First-principles data

When hafnium-site indium neighboring an oxygen vacancy defect in baddeleyite-type hafnium dioxide (on the O site with 3 Hf neighbours at a mean 2.08 Å, net spin 1 μB at charge 0 and 0 μB at charge -1) is calculated with HSE06 (remark: one charge is never the lowest (negative U); such values missed their lab check), the Franck–Condon relaxation energy in charge state 0 after a vertical transition from charge state -1 is 1.47 eV and the Franck–Condon relaxation energy in charge state -1 after a vertical transition from charge state 0 is 1.52 eV.
We ran r²SCAN on silicon-site yttrium in beta-silicon nitride (net spin 1 μB at charge 0 and 0 μB at charge -1) (remark: from an extrapolated curve; such values missed their lab check) and found that its Franck–Condon relaxation energy in charge state 0 after a vertical transition from charge state -1 is 0.50 eV and its Huang–Rhys factor S for relaxation in charge state 0 from the geometry of charge state -1 is 7.6.
We ran HSE06 on interstitial N in 4H-SiC (P63mc) (net spin 0 μB at charge +1 and 1 μB at charge 0) (remark: such values missed their lab check) and found that its Franck–Condon relaxation energy in charge state +1 after a vertical transition from charge state 0 is 0.45 eV, its Huang–Rhys factor S for relaxation in charge state +1 from the geometry of charge state 0 is 5.9, its ħΩ (charge +1, +1/0 configuration coordinate) is 69 meV, its Franck–Condon relaxation energy in charge state 0 after a vertical transition from charge state +1 is 0.49 eV, its Huang–Rhys factor S for relaxation in charge state 0 from the geometry of charge state +1 is 6.2 and its ħΩ (charge 0, +1/0 configuration coordinate) is 74 meV.
When silicon-site iron in α-quartz silicon dioxide (P3<sub>2</sub>21, trigonal) (net spin 4 μB at charge 0 and 5 μB at charge -1, in a metastable form at charge -1) is calculated with HSE06 (remark: such values missed their lab check), the Franck–Condon relaxation energy in charge state 0 after a vertical transition from charge state -1 is 1.16 eV, the Huang–Rhys factor S for relaxation in charge state 0 from the geometry of charge state -1 is 30, the ħΩ (charge 0, 0/-1 configuration coordinate) is 30 meV, the Franck–Condon relaxation energy in charge state -1 after a vertical transition from charge state 0 is 1.37 eV, the Huang–Rhys factor S for relaxation in charge state -1 from the geometry of charge state 0 is 35 and the ħΩ (charge -1, 0/-1 configuration coordinate) is 33 meV.
When Mn on Si's site in diamond cubic Si (Fd-3m) (net spin 3 μB at charge 0 and 4 μB at charge -1) is calculated with r²SCAN (remark: may be a broken-symmetry spin state; such values missed their lab check), the Franck–Condon relaxation energy in charge state 0 after a vertical transition from charge state -1 is 0.07 eV, the Huang–Rhys factor S for relaxation in charge state 0 from the geometry of charge state -1 is 3.7, the ħΩ (charge 0, 0/-1 configuration coordinate) is 18 meV, the Franck–Condon relaxation energy in charge state -1 after a vertical transition from charge state 0 is 0.08 eV, the Huang–Rhys factor S for relaxation in charge state -1 from the geometry of charge state 0 is 4.2 and the ħΩ (charge -1, 0/-1 configuration coordinate) is 19 meV.
When oxygen-site bromine in sapphire (aluminium oxide) (net spin 1 μB at charge +2 and 0 μB at charge +1, in a metastable form at charge +2) is calculated with r²SCAN (remark: one charge is never the lowest (negative U); one charge would lose its carrier to a band; from an extrapolated curve; such values missed their lab check), the Franck–Condon relaxation energy in charge state +2 after a vertical transition from charge state +1 is 0.67 eV and the Huang–Rhys factor S for relaxation in charge state +2 from the geometry of charge state +1 is 14.
We ran HSE06 on the ruthenium interstitial in alpha-gallium(III) nitride (net spin 1 μB at charge +1 and 0 μB at charge 0, in a metastable form at charge +1) (remark: one charge is never the lowest (negative U); the spin is unsure; such values missed their lab check) and found that its Franck–Condon relaxation energy in charge state +1 after a vertical transition from charge state 0 is 0.51 eV, its Huang–Rhys factor S for relaxation in charge state +1 from the geometry of charge state 0 is 10, its ħΩ (charge +1, +1/0 configuration coordinate) is 43 meV, its Franck–Condon relaxation energy in charge state 0 after a vertical transition from charge state +1 is 0.52 eV, its Huang–Rhys factor S for relaxation in charge state 0 from the geometry of charge state +1 is 10 and its ħΩ (charge 0, +1/0 configuration coordinate) is 45 meV.